## amorphous In-Ga-Zn oxide (In:Ga:Zn = 4:1:1), In atom (bonded to 5 O; 3.15 Å from the defect) at an O vacancy holding one H (charge +1; as H on metal; the missing O was bonded to 3 In; nearest metals In at 2.1 Å, In at 2.3 Å, In at 2.5 Å, In at 3.1 Å and In at 3.2 Å)
HSE06 on r2SCAN geometries results
remark: such values missed their lab check, which had only other elements; a learned potential made the glass; the sign means little, as η is near 1
quadrupole coupling C_Q of ¹¹⁵In: -301 MHz

## reaction Al(N(CH3)2)2(acac)* → Al(N(CH3)2)(acac)* + N(CH3)2* on Al-terminated Ni2Al3(10-11), acac: acetylacetonate
rev-vdW-DF2 results
remark: this method puts whole depositions too far uphill
reaction energy (each species adsorbed separately): -0.31 eV

## non-crystalline Al$_{2}$O$_{3}$ carrying 7.2 fluorine atoms per nm² of surface, C atom (bonded to 3 C and Pt) of intact adsorbed Pt(MeCp)Me3, at a coverage of 0.90/nm²
HSE06 ΔSCF on r2SCAN+rVV10 geometries results
remark: not checked against measurements; one small patch, and a learned potential made the glass; the surface is metastable, as it has a lower form
core-level C 1s binding-energy shift (relative to C bonded to 3 C and Pt in gaseous Pt(MeCp)Me3): 0.81 eV

## tetragonal W$_{2}$N [I4$_{1}$/amd], free-standing 0.8 nm diameter [100] nanowire, 18-atom W$_{12}$N$_{6}$ repeat unit, axial transport at 300 K
PBEsol + non-self-consistent spin-orbit coupling on rescaled r2SCAN geometries results
remark: not checked against measurements; partly reconstructed from the ideal cut
ballistic conductance: 4.20 G₀
ballistic conductance per cross-sectional area: 0.649 ×10¹⁵ S/m²
ratio to the bulk's ballistic conductance per area: 0.729
ratio to the bulk's conductivity (at the same constant relaxation time): 0.538

## CoAl [Pm-3m], interstitial Br, most stable site, Br next to 4 Co and 2 Al, Br taken from Br2 gas
r²SCAN results
remark: not checked against measurements; run without spin, though r2SCAN would give the crystal moments; the small cell strains the interstitial, raising its energy
solution energy (without zero-point energy): 10.53 eV
solution energy (with zero-point energy): 10.57 eV

## amorphous In-Zn oxide (In:Zn = 1:3), In atom (with a share of the trapped electrons; neighbours O at 2.11, 2.21, 2.30 and 2.38 Å; nearest metal Zn at 2.86 Å; 1.42 Å from the defect) at an O vacancy with one H 4.1 Å away (charge -1; as H on metal; the missing O was bonded to 1 In and 3 Zn; the metals nearest to the vacant site are In at 1.4 Å, Zn at 1.8 Å, Zn at 2.1 Å, Zn at 2.7 Å and Zn at 3.3 Å)
r2SCAN ΔSCF results
remark: not checked against measurements; a learned potential made the glass; it may ionize in a larger cell; metals trap two of the electrons, and in HSE06 such forms are almost never as stable as charge +1; without the cell's charged background, about 0.2 eV higher per unit of positive charge
core-level In 3d binding-energy shift (relative to its element's mean in the defect-free film): -0.54 eV

## β-Si$_{3}$N$_{4}$(0001) with OH and NH coverages of 6.0 and 6.0 nm⁻², band of the rock of CH3 bonded to Si (the highest in wavenumber of 3 such; 3 modes per cell) at the reacting site after the step O-H* + SiMe3(NMe2) → O-SiMe3* + HNMe2, slab model with a cell area of 1.5 nm²
r2SCAN+rVV10 results
remark: such values missed their lab check in r2SCAN+rVV10; the product may have lower forms
harmonic wavenumber of the band's lowest mode: 854 cm-1
harmonic wavenumber of the band's highest mode: 871 cm-1
harmonic wavenumber (as seen by a field normal to the surface): 870 cm-1
harmonic wavenumber (as seen by a field parallel to the surface): 859 cm-1

## a-TiSi$_{2}$O$_{6}$, reaction Si-O + NH3 → Si-NH2 + H-O of one molecule with one Si-O bond, at one 1.61 Å bond picked for a low product, with the attacked Si bonded to 4 O, and the leaving O to 1 Si and 1 Ti at an angle of 159° to the bond, at the transition state
r2SCAN+rVV10 results
remark: a learned potential made the glass; other bonds change too; the highest of 3 saddles
distance from the attacked Si to the leaving O: 3.21 Å
distance from the attacked Si to the molecule's N: 1.72 Å
distance from the molecule's N to the transferred H: 1.47 Å
distance from the leaving O to the transferred H: 1.07 Å